{"compound": "the reaction SiHBr3* → SiHBr2* + Br* on Si-terminated C49-TiSi2(021) (axes a < c < b)", "method": "harmonic transition-state theory on RPBE//rev-vdW-DF2", "remark": "the saddle is mainly another motion than the bond's breaking; further bonds break past the saddle", "log10 kb (s⁻¹ per site, unit coverages) at 300 °C": 0.8, "log10 of the reactive sticking probability at 300 °C": -11.0}
{"compound": "I atom transfer from adsorbed Al(CH₃)₃I to the Al-terminated Al₃Ta(110) surface, leaving Al(CH₃)₃*", "method": "rev-vdW-DF2", "remark": "this method missed its lab check; only an estimate, as no saddle converged", "intrinsic activation energy of the surface step, from the adsorbed reactant [eV]": 0.23}
{"compound": "H-terminated Si(111) with one H per top-layer Si atom", "system": "etch step (*Si)GeH2F → *SiH + GeHF(g) (GeHF leaving), surface unit cell of 1.15 nm²", "method": "RPBE//r2SCAN+rVV10", "remark": "r2SCAN+rVV10 missed its lab check on desorption; other bonds change too", "energy of reaction with the products at infinite separation [eV]": 0.94}
{"compound": "W2C", "space_group": "P-31m", "system": "Ag on W's site, rich limits set by the pure elements or spontaneous vacancies, ignoring other compounds", "method": "optB86b-vdW on r2SCAN geometries", "remark": "not checked against measurements", "Ag impurity formation energy in the W-rich limit, referenced to bulk Ag [eV]": 2.44, "Ag impurity formation energy in the C-rich limit, referenced to bulk Ag [eV]": 2.36}
{"compound": "MoSe₂-MoSe₂-WSe₂ van der Waals stack with stacking sequence AbA-CaC-AbA from the bottom up", "system": "site letters run upward, cations lowercase and anions uppercase, layers constrained to equal in-plane lattice constants", "method": "rev-vdW-DF2", "remark": "not checked against measurements", "calculated electronic band gap [eV]": 1.0}
{"compound": "bare Ru(0001)", "system": "reaction Ru(tmm)(CO)3 → Ru(tmm)(CO)2* + CO* (Ru(tmm)(CO)3 = tricarbonyl(trimethylenemethane)ruthenium) at a full inhibitor layer of 2,2,6,6-tetramethyl-3,5-heptanedione (enol) (bound by Hthd → C11H19O2* + ½ H2; 1.9 per nm²), less one molecule per cell,, 1.57 nm² cell, gas at 10 Pa", "method": "transition-state theory on optB88-vdW//r2SCAN+rVV10", "remark": "not checked against measurements; the inhibitors move aside, over an unknown barrier; with estimated vibrations", "log10 of the net turnover frequency in s⁻¹ at 150 °C, neglecting competing reactions": 4.2, "log10 of the net turnover frequency in s⁻¹ at 250 °C, neglecting competing reactions": 4.2, "log10 of the net turnover frequency in s⁻¹ at 350 °C, neglecting competing reactions": 4.1}
{"compound": "the gas-phase dissociative ionization e⁻ + MoCl3(NEtMe) → MoCl2(NEtMe)⁺ (rearranged) + Cl + 2 e⁻", "method": "B2GP-PLYP-D3(BJ)//ωB97X-D3(BJ)", "remark": "not checked against measurements; spin-contaminated", "thermochemical onset at 0 K [eV]": 11.11}
{"compound": "amorphous HfO₂ with 6.7 OH/nm²", "system": "reaction [C2H5O]* + MoO2Cl2 → Cl* + [C2H5O]MoO2Cl at a full inhibitor layer of ethanol (bound by EtOH + OH* → C2H5O* + H2O; 5.9 per nm²), 1.19 nm² surface unit cell", "method": "HSE06-D3(BJ)//r2SCAN+rVV10", "remark": "not checked against measurements; one patch of a glass that a learned potential made", "E(separated products) − E(separated reactants) [eV]": -0.32}
{"compound": "m-ZrO₂ (space group P21/c) with substitutional Al at 12.5% and Si at 6.25% of cation sites plus charge-compensating vacancies at 3.12% of O sites", "system": "σ = 0, single SQS configuration, Zr₂₆Al₄Si₂O₆₂", "method": "HSE06 on r2SCAN+rVV10 geometries", "remark": "not checked against measurements", "calculated electronic band gap (counting any defect levels) [eV]": 5.2}
{"compound": "amorphous SiO₂ with 4.1 OH/nm²", "system": "band of the bend of OH bonded to Si (mixed with the Si-O stretch of OH bonded to Si; one mode per cell) at the reacting site after the step O-H* + SiHCl3 → O-SiHCl2* + HCl, 1.5 nm² supercell", "method": "DFT (PBEsol)", "remark": "not checked against measurements; one small patch, and a learned potential made the glass; the product may have lower forms", "per-cell infrared absorption intensity for light polarized normal to the surface [km/mol]": 64}
{"compound": "reaction Ir(EtCp)(cod)* → Ir(cod)* + (EtCp)* on Ir(111)", "system": "cod: 1,5-cyclooctadiene", "method": "rev-vdW-DF2", "remark": "the saddle is mainly another motion than the bond's breaking", "TS Ir···C distance (bond cleavage) [Å]": 2.20, "magnitude of the TS imaginary frequency with the slab atoms held fixed [cm-1]": 42, "Q_ads^TS (Bader, net) [e]": 0.39, "ZPE difference between transition state and initial state [eV]": -0.12}
{"compound": "reactant complex (RC) of the oxidative addition Ru(CO)₃(g) + CH₃OH(g) → RuH(CH₃O)(CO)₃(g)", "system": "singlet spin state", "method": "ωB97X-D3(BJ)", "scissile O–H bond distance [Å]": 0.96, "MBO(O–H) for the bond broken during the reaction": 0.95, "Ru-O bond distance (bond that forms during the reaction) [Å]": 2.19, "Mayer bond order of the Ru–O bond formed in the reaction": 0.21, "Ru-H bond distance (bond that forms during the reaction) [Å]": 2.71, "Mayer bond order of the Ru–H bond formed in the reaction": 0.00}